crystal	symmetry	functional	net magnetization [μ_B/atom]
Cs4FeO3	P-1, No. 2	PBE+U	0.50